## Si-decorated Σ3 (112)[1-10] coherent twin boundary of bcc Mo, with 1.37 solute atoms per square nanometre
RPBE results
remark: the same calculation in r2SCAN missed its lab check
E<sub>seg</sub> at the most stable site (reference: most stable site in bulk Mo, negative = bound): -0.18 eV